Simulation summary

Cr1 Ti5 in No. 65 was studied in DFT-r2SCAN, where its mean density of states in a window of roughly ±0.2 eV centred on E$_{F}$ equals 1.119 states/eV per atom. Within rev-vdW-DF2, As2 Cr1 Se6 in No. 146 is found to have a mean density of states in a window of roughly ±0.2 eV centred on E$_{F}$ of 0.517 states/eV per atom, a spin polarization near the Fermi level of 70.92 % and a highest spin moment of any atom of 2.466 μB. Within vdW-DF-C09, ZrNiSi in P-62m is found to have a mean density of states in a window of roughly ±0.2 eV centred on E$_{F}$ of 0.551 states/eV per atom. Within DFT-r2SCAN, Au1 Cd2 La1 Te4 in No. 10 is found to have a mean density of states in a window of roughly ±0.2 eV centred on E$_{F}$ of 0.166 states/eV per atom. Within MS-PBEl, Hf1 In1 Pd2 in No. 123 (+0.75% uniaxial deformation along [100]) is found to have a mean density of states in a window of roughly ±0.2 eV centred on E$_{F}$ of 0.477 states/eV per atom, a Fermi velocity averaged over the Fermi surface of 4.356 10⁵ m/s, an energy relative to the unstrained structure of 0.247 meV atom⁻¹ and a uniaxial stress (+ tensile, − compressive) of 0.489 GPa. Ir5 Ni1 in No. 65 (+1% isotropic strain within the (001) plane) was studied in DFT-r2SCAN, where its mean density of states in a window of roughly ±0.2 eV centred on E$_{F}$ equals 1.235 states/eV per atom, its energy relative to the unstrained structure equals 4.226 meV atom⁻¹ and its avg. in-plane stress (+ = tension) equals 4.946 GPa. Au1 Cu1 Lu2 in No. 26 was studied in HSEsol, where its mean density of states in a window of roughly ±0.2 eV centred on E$_{F}$ equals 0.554 states/eV per atom. FeIr8 in I4/mmm (+1% biaxial strain in the (001) plane) was studied in DFT-HSE06, where its mean density of states in a window of roughly ±0.2 eV centred on E$_{F}$ equals 0.697 states/eV per atom, its spin polarization near the Fermi level equals 16.28 % and its highest spin moment of any atom equals 3.605 μB. Within DFT-PBEsol, Pt2RuAl4 in R3m (remark: doubtful: the average over energy may be far from the value at the Fermi level itself, and can even change the other way) is found to have a mean density of states in a window of roughly ±0.2 eV centred on E$_{F}$ of 0.580 states/eV per atom. S2 Se4 Ti1 Zr2 in No. 156 (+1% isotropic strain within the (0001) plane) was studied in DFT (LDA), where its mean density of states in a window of roughly ±0.2 eV centred on E$_{F}$ equals 0.166 states/eV per atom. Ge2 Pt2 Y1 in No. 129 was studied in r2SCAN-L, where its mean density of states in a window of roughly ±0.2 eV centred on E$_{F}$ equals 0.543 states/eV per atom. Cr1 Ir3 Mn2 in No. 38 (fixed CrIr$_{3}$Ru$_{2}$ cell) was studied in DFT-PBEsol (remark: doubtful), where its mean density of states in a window of roughly ±0.2 eV centred on E$_{F}$ equals 1.004 states/eV per atom, its spin polarization near the Fermi level equals 5.96 % and its highest spin moment of any atom equals 1.610 μB. Within optB86b-vdW, Pt7Co in Fm-3m (on the lattice of Ru7Co) is found to have a mean density of states in a window of roughly ±0.2 eV centred on E$_{F}$ of 1.307 states/eV per atom, a spin polarization near the Fermi level of -22.25 % and a highest spin moment of any atom of 1.891 μB. Within DFT (LDA), LiTaPt2 in P4/mmm is found to have a mean density of states in a window of roughly ±0.2 eV centred on E$_{F}$ of 0.528 states/eV per atom. Au2 Ga1 in No. 194 was studied in sX-LDA, where its mean density of states in a window of roughly ±0.2 eV centred on E$_{F}$ equals 0.227 states/eV per atom. Ag2 Al1 Cu1 in No. 123 was studied in DFT (LDA), where its mean density of states in a window of roughly ±0.2 eV centred on E$_{F}$ equals 0.291 states/eV per atom and its Fermi velocity averaged over the Fermi surface equals 11.34 10⁵ m/s.